Al3Hf in I4/mmm, free-standing 3.05 nm thick (112) film, D0₂₂ (tI8) phase, 13-atomic-layer film, temperature 300 K, current flowing along [11-1] by PBEsol + non-self-consistent spin-orbit coupling on rescaled r2SCAN geometries (remark: not checked against measurements) → ballistic conductance per unit width G/W 12.8 G₀/nm, ballistic electrical conductance divided by cross-section area 0.326 ×10¹⁵ S/m², Sharvin conductance per unit area relative to the bulk value 0.680, ratio of electrical conductivity to that of the bulk for a common constant relaxation time 0.453